K2SbNbO6 (space group No. 25), -2% (100) biaxial strain / LDA / m_h* (harmonic average over directions): 1.181 m₀
TaNbCo4 (space group P-6m2), spins ferromagnetic / PBEsol / density of states within about 0.4 eV of the Fermi energy: 1.440 states/eV per atom / spin polarization near E_F: -3.54 % / maximum local spin moment: 0.235 Bohr magnetons